Task: estimate the r²SCAN+rVV10 result for the Pt₃Sn(111)/Li₂CO₃(001) interface (remark: this method failed a lab check: a work of adhesion's change between two substrates).
Answer: work of separation 0.500 J/m², work of adhesion (at most twice the metal's surface energy) 0.504 J/m² and contact angle 135 degrees

Task: estimate the r²SCAN+rVV10 with HSE06 band edges result for the hexagonal Ta₅N₆(0001)/cubic SrS(100) interface (remark: this method failed a lab check: a barrier's change between two metals on one substrate).
Answer: electron barrier 0.202 eV and hole barrier 3.21 eV

Q: What does r²SCAN+rVV10 give for rhombohedral RbPrSe₂(0001)/sulvanite-type Cu₃VSe₄(110), fit 2?
A: The work of separation is 0.970 J/m², the shortest distance across is 2.30 Å and the interface dipole is -2.82 eV.

Q: What does r²SCAN+rVV10 give for tetragonal Sn(101)/fcc Cu(100), fit 3?
A: The work of separation is 2.07 J/m², the shortest distance across is 2.61 Å and the contact potential is -0.139 eV.